| Formula | Symmetry | System | Method | Remark | Result |
|---|---|---|---|---|---|
| Cs2InBiI6 | R-3 | Pb substituting for Bi, 1 in 4 | HSE06 | - | calculated width of the largest electronic gap close to E_F 0.834 eV; calculated electronic gap between occupied and empty levels 0.000 eV |
| Ni2AgAl3 | P4/mmm, #123 | - | HSE06 | - | near-Fermi-level density of states (DOS, window half-width ≈ 0.2 eV) 0.241 states/eV per atom |
| RhSbS3 | - | Ir substituting for Rh in a sheet, 1/8 substitution | r2SCAN | - | unit-cell parameter a 3.649 Å; b 6.361 Å; z_max − z_min of the atomic positions 6.136 Å; average distance from the dopant site to its 6 nearest neighbors 2.416 Å; relative change in area per atom 0.080 % |
| Nb10Si6C | P-31m, #162 | - | r²SCAN+D3(BJ) | - | near-Fermi-level density of states (DOS, window half-width ≈ 0.4 eV) 0.441 states/eV per atom |
| NbB2 | P-3m1 | Bi substituting for Nb, 1 in 18 | optB86b-vdW | doubtful: it includes the strain energy of another functional's geometry | substitutional energy 7.9 eV |
| Ba2CuN2 | I4/mmm | (100) surface, 6.0 Å film | r2SCAN | - | calculated bandgap 0.0 eV |
| Co5NiB2 | C2, #5 | - | PET-OMat-S (machine-learned potential) | - | volume per atom 9 Å^3/atom |
| K5Na3O4 | Imm2, #44 | - | SevenNet-0+D3(BJ) (machine-learned potential) | - | volume per atom 21 Å^3/atom |
| CsHIF7(100) slab | P-1, #2 | thickness t = 10.2 Å | HSEsol+SOC | - | E_vac − E_CBM 2.8 eV |
| Y2TaNbN4O2 | Pm, #6 | - | rMGGAC | - | hole effective mass m_h* harmonically averaged over directions 0.951 mₑ |
| IrCoGe2 | Fm-3m | Si substituting for Ge, 1 in 16 | r2SCAN | - | unit-cell parameter a 6.018 Å; average distance from the dopant site to its 8 nearest neighbors 2.539 Å; lattice volume change on a per-atom basis -0.610 % |
| UGeTe | I4/mmm | - | PBEsol+SOC | doubtful | total magnetic moment per atom 0.4 μ_B/atom |
| SrMg4 | I4/m, #87 | - | HISS | - | near-Fermi-level density of states (DOS, window half-width ≈ 0.2 eV) 0.386 states/eV per atom |
| PdAuIn2(10-10) slab | P-3m1, #164 | thickness t = 7.3 Å | PBEsol | - | near-Fermi-level density of states (DOS, window half-width ≈ 0.2 eV) 0.450 states/eV per atom |
| Sc3NiCu2 | Cmmm | neutral Sc-on-Ni antisite, 24-atom cell, from the pure elements | PBEsol | - | defect formation enthalpy ΔH_f 2.2 eV |
| SrMgHfPt2 | I-4m2 | (100) surface, 4.3 Å film | PBEsol | - | surface formation energy 1.2 J/m^2 |